DFT results

ordered P2Se2.75S0.25 (#1) by MACE-MPA-0+D3(BJ) (machine-learned potential) -> enthalpy of formation -0.01 eV atom⁻¹
TaRu2Al5 (I4/mmm) by r2SCAN+rVV10 -> enthalpy of formation -0.45 eV atom⁻¹
Ba2SbBr (R-3m), on the lattice of Ba2BiBr by SevenNet-l3i5 (machine-learned potential) -> Voigt–Reuss–Hill shear modulus 4.54 GPa, Young's modulus E in the Hill approximation 11.84 GPa, elastic stiffness c11 39.60 GPa, elastic stiffness c12 16.72 GPa, elastic stiffness c13 12.71 GPa, elastic stiffness c33 6.09 GPa
Cu3P2Sc (#164) by r2SCAN -> enthalpy of formation -0.57 eV atom⁻¹
Mn6NiBi2 (P-62m) by r2SCAN (remark: not the ground state; doubtful: it relaxed to a cell whose proportions differ from the given one's by over 8%) -> wavenumber of the lowest-lying optical phonon at the Brillouin zone centre (negative if imaginary) -126.7 1/cm
uranium borocarbide (#63), +2.4% biaxial strain in the (001) plane, other dimensions held by HSE06 -> theoretical bandgap energy 0.00 eV
C2N2O2Se (#62), at 1 GPa by rVV10 -> atomic volume 14.5 Å^3/atom
ordered WSi1.5Ge0.5 (#38), +2.4% uniaxial strain along [100] by LAK -> N(E) within ~0.2 eV of EF 0.074 states/eV per atom
ordered Sn0.0625Ge0.875Si0.0625 (#160) by PET-MAD-S 1.6 (machine-learned potential) -> Voigt–Reuss–Hill shear modulus 35.22 GPa, Young's modulus E in the Hill approximation 88.41 GPa, elastic stiffness c11 110.9 GPa, elastic stiffness c12 37.69 GPa, elastic stiffness c13 30.80 GPa, elastic stiffness c33 121.4 GPa
CSi2Sn (#40) by r2SCAN -> theoretical bandgap energy 0.00 eV
C5H9NO6S (#2), +1.5% uniaxial strain along [001] by r2SCAN+D3(BJ) (remark: doubtful) -> reciprocal of the direction-averaged inverse hole effective mass 4.678 m_0
BaAl2V2O8 (P-3), on the lattice of BaAl2Zr2O8 by PBEsol -> magnetization M 0.15 μ_B/atom
CuInSTe (#160) by PET-OMat-S (machine-learned potential) -> wavenumber of the lowest-lying optical phonon at the Brillouin zone centre (negative if imaginary) 33.21 1/cm
Al3Ga5NSb7 (#25) by r2SCAN -> atomic volume 26.2 Å^3/atom
Ni6SiTi (#123) by MS0 -> N(E) within ~0.2 eV of EF 0.480 states/eV per atom
Ag2In4BiSbTe4 (C222) by BEEF-vdW -> theoretical bandgap energy 0.00 eV